Calculated properties

According to r²SCAN+U+rVV10, Ag3CuCl8 in C2/m has a magnetic moment of 0.00 μ_B/atom.